Within r2SCAN on HSE06 geometries, O_C in 3C-SiC (3C polytype, charge +1, spin 1/2, about Td symmetry, nucleus: Si with 4 C at 1.87 to 1.89 Å, 3.09 Å from the atom with the most spin, mean of 12 alike) (remark: the cell is far too small for this state; the isotropic part lacks core polarization) is found to have a Si-29 contact hyperfine constant of -2.04 MHz and an anisotropic HF interaction constant b for ²⁹Si (defined by A∥ = a + 2b) of -0.72 MHz.
Within DD-PBE0 on HSE06 geometries, a nearest-neighbor V_Si–Ge_Si pair in Si-I (charge +1, spin 1/2, about Cs symmetry, nucleus: Si with 3 Si at 2.34 Å, with the most spin) (remark: sensitive to the k-mesh; rough, as it's sensitive to the k-mesh; the isotropic part lacks core polarization) is found to have a Si-29 contact hyperfine constant of -308 MHz and an anisotropic HF interaction constant b for ²⁹Si (defined by A∥ = a + 2b) of -51.3 MHz.
Au_Si in alpha-quartz SiO2 (charge 0, spin 1/2, about C1 symmetry, nucleus: Si with 4 O at 1.60 to 1.65 Å, 1.65 Å from the atom with the most spin) was studied in PBEsol on HSE06 geometries (remark: the isotropic part lacks core polarization), where its Si-29 contact hyperfine constant equals 9.23 MHz and its anisotropic HF interaction constant b for ²⁹Si (defined by A∥ = a + 2b) equals -0.41 MHz.
Within HSE06 hybrid DFT, a nearest-neighbor O_i–H_i pair in beta-Si3N4 (space group #176) (charge 0, spin 1/2, about C1 symmetry, nucleus: Si with 4 N at 1.72 to 1.76 Å, 2.82 Å from the atom with the most spin) (remark: this charge is never the stable one; the isotropic part lacks core polarization) is found to have a Si-29 contact hyperfine constant of 7.75 MHz and an anisotropic HF interaction constant b for ²⁹Si (defined by A∥ = a + 2b) of -0.85 MHz.
A nearest-neighbor V_Ga–Si_Ga pair in wurtzite GaN (charge -1, spin 1/2, about C1 symmetry, nucleus: Si with 4 N at 1.69 to 1.81 Å, part of the defect, 5.15 Å from the atom with the most spin) was studied in DD-PBE0 on HSE06 geometries (remark: the isotropic part lacks core polarization), where its Si-29 contact hyperfine constant equals -0.31 MHz and its anisotropic HF interaction constant b for ²⁹Si (defined by A∥ = a + 2b) equals -0.12 MHz.
F on O's site next to a vacancy of N in Si2N2O (space group Cmc21) (charge -1, spin 1/2, about C1 symmetry, nucleus: Si with 1 O at 1.66 Å, 2 N at 1.78 to 1.81 Å and 1 Si at 2.52 Å, 3.01 Å from the atom with the most spin) was studied in DD-PBE0 on HSE06 geometries (remark: the isotropic part lacks core polarization), where its Si-29 contact hyperfine constant equals 35.3 MHz and its anisotropic HF interaction constant b for ²⁹Si (defined by A∥ = a + 2b) equals -9.50 MHz.
Si_N in wurtzite AlN (space group #186) (charge +2, spin 3/2, about C3v symmetry, nucleus: Si with 4 Al at 2.39 to 2.42 Å, part of the defect and with the most spin) was studied in r2SCAN on HSE06 geometries (remark: the isotropic part lacks core polarization), where its Si-29 contact hyperfine constant equals -64.6 MHz and its anisotropic HF interaction constant b for ²⁹Si (defined by A∥ = a + 2b) equals 1.05 MHz.